Task: estimate the DFT (r2SCAN) result for a Ga atom (bonded to 4 O at 1.81 to 1.93 Å) in amorphous Ga₂O₃ (pristine structure from quench run 5) (remark: such values missed their lab check; a learned potential made the glass).
Answer: ⁷¹Ga quadrupole coupling constant (C_Q) 30.8 MHz and quadrupolar asymmetry parameter ηQ 0.35